Formula; Symmetry; Case; Method; Result
tetragonal FeRhNi₂; I4/mmm; (100) surface, film thickness 5.3 Å; PBEsol+DMFT; "max. long-lived d moment (PM state) 2.832 Bohr magnetons; instantaneous d-shell moment (maximum over sites) 2.957 Bohr magnetons"
Ge3Si11C2; P1; N substituting for C (next to 4 Si), 1 in 4; GFN1-xTB (tight binding); density of states within about 0.4 eV of the Fermi energy 0.175 states/eV per atom
cubic Fr₂TlAlF₆; Fm3̄m; -; r2SCAN+D3(BJ); computed VBM–CBM gap 6.04 eV
MgBi2O6; P42/mnm; Sb substituting for Bi, 12.5% Sb; vdW-DF-C09; computed electronic gap between occupied and empty levels 0.000 eV